Simulation summary

rock salt InAs, zirconium substitutional on indium, 1-in-16 replacement by PBEsol (remark: doubtful) → ΔE_sub -1.53 eV
Pd8AuSn2 (P-1), gallium substitutional on tin, 1-in-6 replacement by r2SCAN → ΔE_sub -0.18 eV
Pt3Se4 (R-3m), iodine substitutional on selenium (site 2 of 2), 1-in-16 replacement by r2SCAN (remark: doubtful: it includes the strain energy of another functional's geometry) → ΔE_sub 0.40 eV
Bi2Se3O10 (C2/c), indium substitutional on bismuth, 1-in-4 replacement by HSE06 → ΔE_sub -0.30 eV
BiBr (P-1), tin substitutional on bismuth (site 3 of 4), 1-in-16 replacement by HSE06+D3(BJ) (remark: doubtful: it includes the strain energy of another functional's geometry) → ΔE_sub 0.89 eV
beta-Mn-type Mo3Al2C, silicon substitutional on aluminum, 1-in-8 replacement by MS1 (remark: doubtful: it includes the strain energy of another functional's geometry) → ΔE_sub 0.30 eV
CaPdSn (P31m), silver substitutional on palladium (next to 6 Ca and 3 Sn), 1-in-9 replacement by r²SCAN+rVV10 → ΔE_sub 1.02 eV
Mg2ScCu (C2/m), lithium substitutional on magnesium (12-fold site), 1-in-16 replacement by r2SCAN → ΔE_sub 0.29 eV